Computed values

[detailed balance with unit sticking on rev-vdW-DF2] AlH2(iPr-amd) adsorbed on Al-terminated Ni2Al3(10-11), iPr-amd: N,N'-diisopropylacetamidinate (remark: this method missed its lab check on binding energies): base-10 logarithm of the desorption rate constant in s⁻¹ at 200 °C = -1.4, base-10 logarithm of the desorption rate constant in s⁻¹ at 300 °C = 2.5, base-10 logarithm of the desorption rate constant in s⁻¹ at 400 °C = 5.2
[detailed balance with unit sticking on RPBE//rev-vdW-DF2] AlH2I adsorbed on Al/Cu-terminated η2-CuAl(001) (axes b < c < a) (remark: the same calculation in rev-vdW-DF2 missed its lab check on binding energies): base-10 logarithm of the desorption rate constant in s⁻¹ at 200 °C = 0.3, base-10 logarithm of the desorption rate constant in s⁻¹ at 300 °C = 3.2, base-10 logarithm of the desorption rate constant in s⁻¹ at 400 °C = 5.2
[detailed balance with unit sticking on rev-vdW-DF2] CH₃CHCHC(CH₃)O adsorbed on Al/Cu-terminated θ-CuAl₂ (101) slab (remark: this method missed its lab check on binding energies): base-10 logarithm of the desorption rate constant in s⁻¹ at 200 °C = 0.1, base-10 logarithm of the desorption rate constant in s⁻¹ at 300 °C = 3.3, base-10 logarithm of the desorption rate constant in s⁻¹ at 400 °C = 5.5
[detailed balance with unit sticking on optB88-vdW//rev-vdW-DF2] adsorbed cyclo-CH(CH₃)CH₂CH₂CH₂CH₂ on the Si-terminated (210) surface of HfSi (indexed with b < c < a) (remark: the same calculation in rev-vdW-DF2 missed its lab check on binding energies): base-10 logarithm of the desorption rate constant in s⁻¹ at 200 °C = 9.0, base-10 logarithm of the desorption rate constant in s⁻¹ at 300 °C = 10.3, base-10 logarithm of the desorption rate constant in s⁻¹ at 400 °C = 11.2
[detailed balance with unit sticking on RPBE//rev-vdW-DF2] AlH2(MeCp) adsorbed on Al-terminated D023-ZrAl3(110) (remark: the same calculation in rev-vdW-DF2 missed its lab check on binding energies): base-10 logarithm of the desorption rate constant in s⁻¹ at 200 °C = 2.9, base-10 logarithm of the desorption rate constant in s⁻¹ at 300 °C = 5.6, base-10 logarithm of the desorption rate constant in s⁻¹ at 400 °C = 7.5
[detailed balance with unit sticking on optB88-vdW//rev-vdW-DF2] Hf(CH3O)(MeCp)2(CH3) adsorbed on Hf/N-terminated HfN(100) (remark: the same calculation in rev-vdW-DF2 missed its lab check on binding energies): base-10 logarithm of the desorption rate constant in s⁻¹ at 200 °C = -7.1, base-10 logarithm of the desorption rate constant in s⁻¹ at 300 °C = -2.5, base-10 logarithm of the desorption rate constant in s⁻¹ at 400 °C = 0.8
[detailed balance with unit sticking on r2SCAN+rVV10//rev-vdW-DF2] AlH2Cp adsorbed on Al/Ru-terminated RuAl(110) (remark: the same calculation in rev-vdW-DF2 missed its lab check on binding energies; an adsorbate's ring lies on the surface, and has nearly left its metal; the slab's lower magnetic state isn't used): base-10 logarithm of the desorption rate constant in s⁻¹ at 200 °C = -31.9, base-10 logarithm of the desorption rate constant in s⁻¹ at 300 °C = -23.1, base-10 logarithm of the desorption rate constant in s⁻¹ at 400 °C = -16.9
[detailed balance with unit sticking on rev-vdW-DF2] Al(acac)(CH3)2 adsorbed on Cu(111), acac: acetylacetonate (remark: this method missed its lab check on binding energies): base-10 logarithm of the desorption rate constant in s⁻¹ at 200 °C = 9.9, base-10 logarithm of the desorption rate constant in s⁻¹ at 300 °C = 11.1, base-10 logarithm of the desorption rate constant in s⁻¹ at 400 °C = 11.9
[detailed balance with unit sticking on optB88-vdW//rev-vdW-DF2] SiF₄ adsorbed on the Ir (100) facet (remark: the same calculation in rev-vdW-DF2 missed its lab check on binding energies): base-10 logarithm of the desorption rate constant in s⁻¹ at 200 °C = 12.3, base-10 logarithm of the desorption rate constant in s⁻¹ at 300 °C = 12.6, base-10 logarithm of the desorption rate constant in s⁻¹ at 400 °C = 12.8
[detailed balance with unit sticking on rev-vdW-DF2] Hdmap adsorbed on Al-terminated NiAl(100), Hdmap: 1-dimethylamino-2-propanol (remark: this method missed its lab check on binding energies): base-10 logarithm of the desorption rate constant in s⁻¹ at 200 °C = 2.2, base-10 logarithm of the desorption rate constant in s⁻¹ at 300 °C = 5.0, base-10 logarithm of the desorption rate constant in s⁻¹ at 400 °C = 7.0
[detailed balance with unit sticking on rev-vdW-DF2] cyclo[CH2CH2CH2CH2CH2] adsorbed on Co/Si-terminated CoSi2(110) (remark: this method missed its lab check on binding energies): base-10 logarithm of the desorption rate constant in s⁻¹ at 200 °C = 10.7, base-10 logarithm of the desorption rate constant in s⁻¹ at 300 °C = 11.5, base-10 logarithm of the desorption rate constant in s⁻¹ at 400 °C = 12.1
[detailed balance with unit sticking on optB88-vdW//rev-vdW-DF2] atomic F adsorbed on Pt(111) (remark: the same calculation in rev-vdW-DF2 missed its lab check on binding energies): base-10 logarithm of the desorption rate constant in s⁻¹ at 200 °C = -18.1, base-10 logarithm of the desorption rate constant in s⁻¹ at 300 °C = -12.5, base-10 logarithm of the desorption rate constant in s⁻¹ at 400 °C = -8.6